Calculated properties

MoO2Cl2 on Mo(321) by detailed balance with unit sticking on r²SCAN+rVV10//rev-vdW-DF2 (remark: the same calculation in rev-vdW-DF2 missed its lab check on binding energies; some starts fell apart, so it may be short-lived) -> log10 of the desorption rate constant in s⁻¹ at 200 °C -53.6, log10 of the desorption rate constant in s⁻¹ at 300 °C -41.1, log10 of the desorption rate constant in s⁻¹ at 400 °C -32.3